Simulation summary

Calculations on the (001) surface plane of cubic calcium fluorotitanate (CaTiF₆) (Fm3̄m, cubic) (film 12.3 angstroms in thickness) with DFT-r2SCAN yield a γ_surf of 0.34 J/m^2.
Calculations on a V_As× center (3-fold site) in monoclinic CsMgInAs₂ (C2/m, monoclinic) (30-site supercell, all Δμ = 0 relative to the elemental phases) with DFT-HSE06 (remark: doubtful: it includes the strain energy of another functional's geometry) yield a formation energy of 2.11 eV.
Calculations on the (110) surface of CdSnSb2 (I-42d) (18.4 Å film) with DFT-HSE06 yield a computed E_g (direct) of 0.755 eV.
Calculations on a Zn_Co center in orthorhombic TaNbCo (Fmmm, orthorhombic) (site fraction 1/12) with DFT-PBEsol yield an electronic DOS in a window of about ±0.4 eV centered on the Fermi energy of 0.983 states/eV per atom.